Simulation summary

crystal; case; method; remark; result
amorphous InGaZnO4 of low density (5.53 g/cm³); "O atom (bonded to 3 In and 1 Zn; 3.37 Å from the defect) at an O vacancy (charge +2; the missing O was bonded to 1 In, 1 Ga and 1 Zn; nearest metals Zn at 2.4 Å, In at 2.5 Å, Ga at 2.7 Å, Zn at 3.0 Å and In at 3.2 Å)"; HSE06 on r2SCAN geometries; "such values missed their lab check; a learned potential made the glass"; ¹⁷O QCC (C_Q) -1.93 MHz
amorphous form of In2O3; O atom (bonded to 4 In at 2.09 to 2.29 Å), melt-quench model no. 4, without defects; r2SCAN; "such values missed their lab check; a learned potential made the glass"; "¹⁷O QCC (C_Q) 1.56 MHz; electric field gradient asymmetry parameter 0.30"